First-principles data

Compound; Space group; Case; Theory; Computed band gap Eg [eV]
In4AlPAs4; R3m; -3% uniaxial strain along [11-20], other dimensions held; PBEsol0; 1.59